| Crystal | Symmetry | Method | Computed SOC-corrected minimum direct gap [eV] |
|---|---|---|---|
| SnP4O11 | Cmce, #64 | r2SCAN meta-GGA | 5.00 |
| PbGe(PO4)2 | C2/c | r2SCAN meta-GGA | 4.44 |
| RbAcPtO3 | C2/m | r2SCAN meta-GGA | 1.47 |
| CsAgPb2Br6 | R3, #146 | r2SCAN+rVV10 | 1.95 |
| Bi4(P2S6)3 | P2_1/c, #14 | r2SCAN+rVV10 | 1.56 |
| K2Pt(SH)6 | P-3 | r2SCAN+rVV10 | 2.26 |
| CaYCuTe3 | P2_1/m, #11 | r2SCAN+rVV10 | 0.52 |
| Hf2CoIrAs2 | Pm, #6 | r2SCAN meta-GGA | 0.60 |